[r2SCAN meta-GGA] LiC2HO2 [P-1], (010) surface, 14.1 Å film: surface formation energy = 0.33 J/m2
[SevenNet-l3i5 (machine-learned potential)] Au1 Ni4 S8 [F-43m], In replacing Au (In_Au), 1 in 4: energy of substitution = -0.52 eV
[r2SCAN meta-GGA] B2 Ca1 La1 Ni6 Pt2 [P6/mmm], neutral La-on-Pt antisite (La_Pt), 36-atom cell: mean outward NN displacement Δr around the defect = 0.102 angstrom, maximum host-atom displacement = 0.257 angstrom
[DFT (PBEsol)] β-cobalt aluminide, Ge replacing Al (Ge_Al), 1 in 16: average DOS within approximately ±0.4 eV of the Fermi level = 0.569 states/eV per atom
[EV93] TaCl3Br [Immm], neutral Cl vacancy (1-fold site), 30-atom cell: net spin magnetic moment per cell = 0.988 μB, largest atomic spin magnetic moment = 0.403 μB
[r2SCAN meta-GGA] Ni3 Rh1 Ru1 [Cm]: atomic volume = 11.8 Å3/atom
[HSE03+SOC] Cs1 Li1 Pb1 Se2 [C2/m], (100) surface plane, 7.6 Å film: theoretical minimum direct band gap = 2.021 eV
[r2SCAN+rVV10] Cu1 Se1 Tl1 [P4/nmm], neutral F interstitial (F_i), 24-atom cell: maximum host-atom displacement = 0.268 angstrom
[HSEsol+SOC] Au4 La1 Y1, thin film exposing the (101) face, about 10 Å thick, with Cu for the outermost Au: average DOS within approximately ±0.2 eV of the Fermi level = 0.503 states/eV per atom
[r2SCAN+SOC] Sb2 Ta1 Zr5 [C2/c], neutral missing Ta atom (v_Ta), 32-atom cell, from the pure elements (remark: doubtful: it includes the strain energy of another functional's geometry): formation enthalpy = 2.69 eV
[HSE06+D3(BJ)] S2 Te1 Zr1 [Pm]: average DOS within approximately ±0.4 eV of the Fermi level = 0.100 states/eV per atom
[HSE06 hybrid DFT] Li1 N2 U1 [I41/amd], (001) surface plane, 11.0 Å film: valence band maximum below the vacuum level = 3.10 eV
[DFT (PBEsol)] Pd2NiZn [P4/mmm], Al substituting for Zn, 1 in 8: energy of substitution = -1.17 eV
[r2SCAN meta-GGA] Al1 Y3 [Pm-3m], (111) surface plane, 8.2 Å film: work function = 3.52 eV
[DFT (PBEsol)] P3 S1 Sc4 [Cmmm]: average DOS within approximately ±0.4 eV of the Fermi level = 0.235 states/eV per atom, modulus of rigidity (Hill average) = 72.45 GPa, E_VRH = 176.9 GPa, maximum zone-centre phonon frequency ω_max of the modelled cell = 349.8 cm^-1, polycrystalline Poisson's ratio ν (Hill average) = 0.221, vL (polycrystal) = 7.555 km/s
[r2SCAN+rVV10] Cu4 Ni3 [I4/mmm], neutral missing Ni atom (v_Ni) (next to 4 Cu and 8 Ni), 35-atom cell, Cu-rich (remark: doubtful: it includes the strain energy of another functional's geometry): formation enthalpy = 1.69 eV
[DFT (PBEsol)] In1 Ir1 Rh1 Zn1 [P-43m]: modulus of rigidity (Hill average) = 82.81 GPa, E_VRH = 218.7 GPa, elastic constant C11 = 278.4 GPa, elastic constant C12 = 165.2 GPa, elastic constant C44 = 106.9 GPa, maximum zone-centre phonon frequency ω_max of the modelled cell = 237.8 cm^-1
[MACE-MPA-0 (machine-learned potential)] Cr3 Hf2 W1 [R-3m]: bulk modulus B0 = 221 GPa
[HSE06 hybrid DFT] In1 S2 Sc1 [R-3m], Zn replacing In (Zn_In), 1 in 7 (remark: doubtful: a missing or small moment may come from starting with too little spin, or none): theoretical maximum gap around the Fermi energy = 0.659 eV, theoretical gap between the highest occupied and lowest unoccupied levels = 0.000 eV
[DFT (PBEsol)] Hg1 Mg2 Se4 Zn1 [I-42m]: bulk modulus B0 = 53 GPa
[PET-OMat-S (machine-learned potential)] Cr1 N3 Ti1 W1 [P3m1], neutral Cr-on-W antisite (Cr_W), 24-atom cell, from the pure elements: formation enthalpy = -0.16 eV
[r2SCAN meta-GGA] CdZn4Te5 [Cm], neutral Te interstitial, 30-atom cell, from the pure elements: formation enthalpy = 2.43 eV
[r2SCAN+rVV10] NbS [P3m1], Ga substituting for Nb, 1 in 18: average DOS within approximately ±0.4 eV of the Fermi level = 0.582 states/eV per atom
[DFT-LDA] Mo4 Se10 Ta1 [P1], W replacing Mo (W_Mo) (site 3 of 4), 1 in 8 (remark: doubtful: it includes the strain energy of another functional's geometry): energy of substitution = 0.37 eV